{"compound": "Pt segregant at the Ti-terminated Ru(0001)/TiN(111) coincidence interface", "system": "one solute per 1.01 nm² of interface, lattice-matched at 16:13 surface cells with a 13.9° twist, mismatch strain of 0.3% and 0.3% taken up by TiN", "method": "RPBE", "remark": "the same calculation in r2SCAN missed its lab check; an idealized interface, with no sites tried inside the TiN; the conductor would break within itself first", "change in ideal work of separation per segregant atom, Rice-Wang thermodynamic model, segregant on the TiN fracture surface (negative if embrittling) [eV]": -0.68}
{"compound": "P_Sc at the Al3Sc(111)//Ti(0001) CSL interface", "system": "0.87 nm² of interface per solute atom, supercell with 1:4 surface cells, rotation angle 0°, in-plane strains in Ti of -1.6% and -1.6%", "method": "DFT (PBEsol)", "remark": "the same calculation in r2SCAN missed its lab check; an idealized interface, with no sites tried inside the Ti; the conductor would break within itself first", "change in ideal work of separation per segregant atom, Rice-Wang thermodynamic model, segregant on the Al3Sc fracture surface (negative if embrittling) [eV]": 1.10}
{"compound": "Pd at the Mo(110)/TaN(0001) coincidence interface with Ta-terminated WC-type TaN", "system": "one solute per 1.05 nm² of interface, lattice-matched at 15:14 surface cells with a 0.4° twist, mismatch strain of 1.4% and -0.7% taken up by TaN", "method": "r2SCAN meta-GGA", "remark": "this method missed its lab check; an idealized interface, with no sites tried inside the TaN; the host has moments that may be an artifact", "change in ideal work of separation per segregant atom, Rice-Wang thermodynamic model, segregant on the TaN fracture surface (negative if embrittling) [eV]": -1.30, "change in ideal work of separation per unit area on solute segregation, solute remaining on the TaN surface [J/m²]": -0.20}
{"compound": "Cl at the Σ11 (113)[1-10] symmetric tilt grain boundary in bcc W", "system": "one solute atom per 1.00 nm²", "method": "r2SCAN meta-GGA", "remark": "only its sign was checked against measurements", "change in Griffith work of interfacial separation per solute atom (Rice-Wang, negative if embrittling), solute kept at the site where cleavage finds it [eV]": -4.65, "W_sep(segregated) − W_sep(clean), as-cleaved solute position [J/m²]": -0.75}
{"compound": "W in place of Si at the MoSi2(110) (tetragonal) / TiN(111) (Ti-terminated) coincidence interface", "system": "one solute per 0.71 nm² of interface, lattice-matched at 4:9 surface cells with a 0.1° twist, mismatch strain of 0.9% and 0.6% taken up by TiN", "method": "RPBE", "remark": "the same calculation in r2SCAN missed its lab check; an idealized interface, with no sites tried inside the TiN; the conductor would break within itself first", "change in ideal work of separation per segregant atom, Rice-Wang thermodynamic model, segregant on the MoSi2 fracture surface (negative if embrittling) [eV]": -0.67}
{"compound": "La solute at the Σ9(221)[1-10] STGB in bcc Mo", "system": "1 solute atom per 0.89 nm²", "method": "DFT (PBEsol)", "remark": "only its sign in r2SCAN was checked against measurements", "change in Griffith work of interfacial separation per solute atom (Rice-Wang, negative if embrittling), solute kept at the site where cleavage finds it [eV]": -1.39}
{"compound": "Ti on Ni sites at the coincidence-matched interface of bilayer graphene with NiAl(110)", "system": "one solute atom per 1.04 nm², matched at 9:20 surface cells, rotated by 30°, graphene strained by 0.8% and -1.2%", "method": "r2SCAN+rVV10", "remark": "the same calculation in r2SCAN missed its lab check; an idealized interface, with no sites tried inside the graphene", "Rice-Wang cohesion enhancement per segregant atom on the graphene fracture face (negative values indicate embrittlement) [eV]": 4.08, "work-of-separation change per unit area (solute on the graphene free surface after fracture) [J/m²]": 0.63}
{"compound": "As at the fcc Cu Σ5 (310)[001] symmetric tilt GB", "system": "1 solute atom per 0.81 nm²", "method": "RPBE", "remark": "only its sign in r2SCAN was checked against measurements", "change in Griffith work of interfacial separation per solute atom (Rice-Wang, negative if embrittling), solute kept at the site where cleavage finds it [eV]": -0.77}
{"compound": "W on the Al site at the CSL interface between Al-terminated θ-CuAl2(001) and O-terminated α-quartz SiO2(0001)", "system": "one solute per 1.08 nm² of interface, lattice-matched at 3:5 surface cells with a 15° twist, mismatch strain of 3.5% and -0.4% taken up by SiO2", "method": "DFT (PBEsol)", "remark": "the same calculation in r2SCAN missed its lab check; an idealized interface, with no sites tried inside the SiO2; the partner has distorted; the conductor would break within itself first; the fracture surfaces are metastable; the bare oxygen-rich face may have a lower form", "change in ideal work of separation per segregant atom, Rice-Wang thermodynamic model, segregant on the CuAl2 fracture surface (negative if embrittling) [eV]": 0.09}
{"compound": "Ru on the Si sublattice at the Σ5 (310)[001] symmetric tilt GB of CoSi2 with the fluorite structure", "system": "1 solute atom per 0.89 nm²", "method": "RPBE", "remark": "not checked against measurements; the host has moments that may be an artifact; the fracture surfaces are metastable", "change in Griffith work of interfacial separation per solute atom (Rice-Wang, negative if embrittling), solute kept at the site where cleavage finds it [eV]": 0.45}
{"compound": "Al_Ni at the (101) twin boundary of MnP-type NiSi", "system": "1 solute atom per 1.01 nm²", "method": "DFT (PBEsol)", "remark": "not checked against measurements; the fracture surfaces are metastable; may depend strongly on the coverage", "change in Griffith work of interfacial separation per solute atom (Rice-Wang, negative if embrittling), solute kept at the site where cleavage finds it [eV]": -0.38}
{"compound": "interfacial Rh in the Cu(111)/bcc-Ta(110) coincidence-lattice supercell", "system": "0.78 nm² of interface per solute atom, supercell with 14:10 surface cells, rotation angle 10.2°, in-plane strains in Ta of 3.1% and -2.7%", "method": "RPBE", "remark": "the same calculation in r2SCAN missed its lab check; an idealized interface, with no sites tried inside the Ta; the conductor would break within itself first", "free-surface minus interface segregation energy per solute atom (Rice-Wang, negative = embrittling), with the solute on the Ta fracture surface [eV]": -0.32}
{"compound": "F impurity at the coincidence interface of (111)-oriented Cu and (0001)-oriented Ti", "system": "0.66 nm² of interface per solute atom, supercell with 4:3 surface cells, rotation angle 30°, in-plane strains in Ti of -0.6% and -0.6%", "method": "DFT (PBEsol)", "remark": "the same calculation in r2SCAN missed its lab check; an idealized interface, with no sites tried inside the Ti; the conductor would break within itself first", "free-surface minus interface segregation energy per solute atom (Rice-Wang, negative = embrittling), with the solute on the Ti fracture surface [eV]": -2.57}
{"compound": "Mn at the coincidence-site interface joining Mo(110) to TiN(001)", "system": "one solute per 0.84 nm² of interface, lattice-matched at 12:10 surface cells with a 26.2° twist, mismatch strain of -1.9% and -4.1% taken up by TiN", "method": "DFT (PBEsol)", "remark": "the same calculation in r2SCAN missed its lab check; an idealized interface, with no sites tried inside the TiN; the fracture surfaces are metastable", "free-surface minus interface segregation energy per solute atom (Rice-Wang, negative = embrittling), with the solute on the Mo fracture surface [eV]": -0.27}
{"compound": "Mo at the coincidence interface of Rh(111) with N-terminated wurtzite AlN(000-1)", "system": "one solute atom per 0.75 nm², matched at 4:3 surface cells, rotated by 30°, AlN strained by -0.1% and -0.1%", "method": "r2SCAN meta-GGA", "remark": "this method missed its lab check; an idealized interface, with no sites tried inside the AlN", "free-surface minus interface segregation energy per solute atom (Rice-Wang, negative = embrittling), with the solute on the Rh fracture surface [eV]": -0.11, "change in work of separation per unit area (solute on the Rh fracture surface) [J/m²]": -0.02}
{"compound": "Mo on the Ti site at the (113) twin boundary in C54 TiSi2", "system": "boundary solute density of one atom per 0.72 nm², a, b and c assigned from shortest to longest axis", "method": "r2SCAN meta-GGA", "remark": "not checked against measurements; the fracture surfaces are metastable", "change in Griffith work of interfacial separation per solute atom (Rice-Wang, negative if embrittling), solute kept at the site where cleavage finds it [eV]": 0.45, "W_sep(segregated) − W_sep(clean), as-cleaved solute position [J/m²]": 0.10, "solute segregation energy to the free surface of TiSi2, substitutional bulk reference, no migration to another surface site after cleavage (negative favours segregation) [eV]": 0.41}
{"compound": "Ti substituting for Si at the coincidence interface of tetragonal WSi2(110) with Ti-terminated TiN(111)", "system": "one solute per 0.71 nm² of interface, lattice-matched at 4:9 surface cells with a 0.2° twist, mismatch strain of 1.2% and 0.4% taken up by TiN", "method": "RPBE", "remark": "the same calculation in r2SCAN missed its lab check; an idealized interface, with no sites tried inside the TiN; the conductor would break within itself first", "change in ideal work of separation per segregant atom, Rice-Wang thermodynamic model, segregant on the WSi2 fracture surface (negative if embrittling) [eV]": -1.03}
{"compound": "B interstitial at the coincidence-site-lattice interface between IrAl(110) and Ta-terminated TaN(0001) with the WC structure", "system": "one solute per 1.14 nm² of interface, lattice-matched at 9:16 surface cells with a 5.9° twist, mismatch strain of -0.4% and -4.2% taken up by TaN", "method": "r2SCAN meta-GGA", "remark": "this method missed its lab check; an idealized interface, with no sites tried inside the TaN; the host has moments that may be an artifact; the conductor would break within itself first", "change in ideal work of separation per segregant atom, Rice-Wang thermodynamic model, segregant on the IrAl fracture surface (negative if embrittling) [eV]": -0.11, "change in ideal work of separation per unit area on solute segregation, solute remaining on the IrAl surface [J/m²]": -0.02}
{"compound": "Zr at the (11-23)[1-100] symmetric tilt grain boundary of hcp Ru", "system": "1 solute atom per 0.83 nm²", "method": "RPBE", "remark": "only its sign in r2SCAN was checked against measurements", "change in Griffith work of interfacial separation per solute atom (Rice-Wang, negative if embrittling), solute kept at the site where cleavage finds it [eV]": -0.08}
{"compound": "P substitution for Al at the coincidence-lattice interface between RuAl(110) and O-terminated α-quartz SiO2(0001)", "system": "one solute per 1.26 nm² of interface, lattice-matched at 10:6 surface cells with a 0° twist, mismatch strain of 1.1% and -1% taken up by SiO2", "method": "r2SCAN meta-GGA", "remark": "this method missed its lab check; an idealized interface, with no sites tried inside the SiO2; the partner has distorted; may not be fully relaxed; the host has moments that may be an artifact; the interface was relaxed in a higher electronic state; the conductor would break within itself first; the fracture surfaces are metastable; the bare oxygen-rich face may have a lower form", "change in ideal work of separation per segregant atom, Rice-Wang thermodynamic model, segregant on the RuAl fracture surface (negative if embrittling) [eV]": -0.16, "change in ideal work of separation per unit area on solute segregation, solute remaining on the RuAl surface [J/m²]": -0.02}
{"compound": "Cu substituting for W at the coincidence interface of tetragonal WSi2(110) with Ta-terminated WC-type TaN(0001)", "system": "one solute atom per 0.71 nm², matched at 4:9 surface cells, rotated by 0.2°, TaN strained by 3.1% and 2.3%", "method": "r2SCAN meta-GGA", "remark": "this method missed its lab check; an idealized interface, with no sites tried inside the TaN; the host has moments that may be an artifact; the conductor would break within itself first", "change in ideal work of separation per segregant atom, Rice-Wang thermodynamic model, segregant on the TaN fracture surface (negative if embrittling) [eV]": 0.37, "change in ideal work of separation per unit area on solute segregation, solute remaining on the TaN surface [J/m²]": 0.08}
{"compound": "Ge at the coincidence interface of Cu(111) with two sheets of graphene", "system": "one solute atom per 0.66 nm², matched at 12:13 surface cells, rotated by 16.1°, graphene strained by -1.5% and -1.5%", "method": "RPBE+D4", "remark": "the same calculation in r2SCAN missed its lab check; an idealized interface, with no sites tried inside the graphene; its dispersion energy is unsure; its electronic state is unsure", "free-surface minus interface segregation energy per solute atom (Rice-Wang, negative = embrittling), with the solute on the Cu fracture surface [eV]": -0.11}
{"compound": "Mn at the Ru(0001)/O-terminated α-quartz SiO2(0001) coincidence interface", "system": "one solute per 0.82 nm² of interface, lattice-matched at 13:4 surface cells with a 13.9° twist, mismatch strain of -0.9% and -0.9% taken up by SiO2", "method": "DFT (PBEsol)", "remark": "the same calculation in r2SCAN missed its lab check; an idealized interface, with no sites tried inside the SiO2; the fracture surfaces are metastable; the bare oxygen-rich face may have a lower form", "free-surface minus interface segregation energy per solute atom (Rice-Wang, negative = embrittling), with the solute on the Ru fracture surface [eV]": 0.81}
{"compound": "interstitial boron at the coincidence interface of MoSi2(110) (tetragonal) with Ru(0001)", "system": "1.24 nm² of interface per solute atom, supercell with 7:19 surface cells, rotation angle 4.2°, in-plane strains in Ru of 1.6% and 1.3%", "method": "DFT (PBEsol)", "remark": "the same calculation in r2SCAN missed its lab check; an idealized interface, with no sites tried inside the Ru; the conductor would break within itself first", "change in ideal work of separation per segregant atom, Rice-Wang thermodynamic model, segregant on the MoSi2 fracture surface (negative if embrittling) [eV]": 0.35}